1. Sr2Zn3Ga5 (P-4m2): DFT-r2SCAN mean Bader charge (Sr) 1.36 e, mean Bader charge (Zn) -0.32 e, mean Bader charge (Ga) -0.35 e
2. cubic perovskite SrTaO3 (Pm-3m, No. 221): DFT-r2SCAN mean Bader charge (Sr) 1.62 e, mean Bader charge (Ta) 2.60 e, mean Bader charge (O) -1.41 e